Computed values

Mg30CdZnO32 (space group P4/mmm); DFT-r2SCAN; formation energy: -2.9 eV per atom